DFT results

KSbO3-type Bi₃Mn₃O₁₁ / r²SCAN / calculated bandgap energy: 0.4 eV
Ba2ZnMoO6 (Fm-3m) / r²SCAN / calculated bandgap energy: 2.6 eV